At the DFT (r2SCAN) level, the point defect Br_{S} (site 2 of 3) in V5S8 (vanadium sulfide) (C2/m) (1 in 16) shows a total spin magnetic moment of the cell of 19 Bohr magnetons and a largest atomic spin magnetic moment of 2.000 Bohr magnetons.
According to r2SCAN+D3(BJ), the point defect Se_{I} (site 2 of 3) in Ta3TeI7 (P6_3mc) (1 in 28) has a total spin magnetic moment of the cell of 1 Bohr magnetons and a largest atomic spin magnetic moment of 0.273 Bohr magnetons.
According to DFT (r2SCAN), the point defect Vac_{V}^{×} in VTaO4 (vanadium tantalum oxide) (C2/m) (36-atom cell) has a total spin magnetic moment of the cell of 7 Bohr magnetons and a largest atomic spin magnetic moment of 1.498 Bohr magnetons.
At the LDA+U level, the point defect Ti_{Y} in Y3MoO6 (yttrium molybdenum oxide) (R-3) (16.7% Ti) shows a total spin magnetic moment of the cell of 7 Bohr magnetons and a largest atomic spin magnetic moment of 2.297 Bohr magnetons.